Simulation summary

| compound | space group | case | method | remark | result |
|---|---|---|---|---|---|
| fluorite-type cobalt disilicide | Fm-3m | -3% axial strain in the [111] direction | PW91 | - | density of states within about 0.2 eV of the Fermi level 0.354 states/eV per atom; mean Fermi velocity 7.176 10⁵ m/s; uniaxial stress, positive in tension -7.633 GPa |
| NbMoN2 | P-3m1 | +3% (11-20) biaxial strain, out-of-plane dimension fixed | LDA | - | density of states within about 0.2 eV of the Fermi level 0.436 states/eV per atom |
| MnNiP | P-62m | -1.5% isotropic strain within the (0001) plane | LDA | doubtful | density of states within about 0.2 eV of the Fermi level 0.773 states/eV per atom; mean in-plane stress, positive in tension -4.443 GPa |
| PdCuSn2 | Pnnm | on the lattice of AuCuSn2 | WC | - | density of states within about 0.2 eV of the Fermi level 0.437 states/eV per atom |
| α-nickel monosulfide | - | [1-100] axis strained by +2%, remaining dimensions unchanged | LDA | - | density of states within about 0.2 eV of the Fermi level 0.622 states/eV per atom; mean Fermi velocity 3.517 10⁵ m/s; energy relative to the unstrained cell 3.557 meV/atom; uniaxial stress, positive in tension 4.260 GPa |
| CoPtSi2 | Pmc2_1 | +1.5% isotropic strain within the (001) plane | vdW-DF-cx | - | density of states within about 0.2 eV of the Fermi level 0.195 states/eV per atom |
| Ni4Sn3Si | Pm | +1.5% isotropic strain within the (010) plane | WC | - | density of states within about 0.2 eV of the Fermi level 0.334 states/eV per atom |
| NiAs-type molybdenum mononitride | - | +1% isotropic strain within the (0001) plane | LDA | - | density of states within about 0.2 eV of the Fermi level 0.467 states/eV per atom; mean Fermi velocity 6.912 10⁵ m/s |
| Cu4MgGa | P-6m2 | at p = 10 GPa | PBE | - | density of states within about 0.2 eV of the Fermi level 0.220 states/eV per atom |
| YCoGa5 | P4/mmm | at p = 6 GPa | r2SCAN | - | density of states within about 0.2 eV of the Fermi level 0.234 states/eV per atom |
| OsTcO6 | P4/mmm | at p = 8 GPa | PBEsol | - | density of states within about 0.2 eV of the Fermi level 0.282 states/eV per atom |
| CuBrI | P-4m2 | - | r²SCAN+rVV10 | - | density of states within about 0.2 eV of the Fermi level 1.069 states/eV per atom |
| L10 PtZn | - | - | PBEsol | - | density of states within about 0.2 eV of the Fermi level 0.216 states/eV per atom; mean Fermi velocity 11.35 10⁵ m/s |
| TaNb3VN5 | Cm | -3.6% biaxial strain in the (001) plane | PBEsol | - | density of states within about 0.2 eV of the Fermi level 0.138 states/eV per atom; energy relative to the unstrained cell 66.42 meV/atom; mean in-plane stress, positive in tension -30.35 GPa |
| Ti2SiGe | Pmmm | -1% isotropic strain within the (001) plane | PBEsol | - | density of states within about 0.2 eV of the Fermi level 0.598 states/eV per atom; energy relative to the unstrained cell 2.262 meV/atom; mean in-plane stress, positive in tension -2.380 GPa |
| Co5Ni | P2/m | +1.5% isotropic strain within the (001) plane | WC | - | density of states within about 0.2 eV of the Fermi level 1.110 states/eV per atom; spin polarisation near the Fermi level -72.58 %; largest spin moment on one atom 1.720 μB |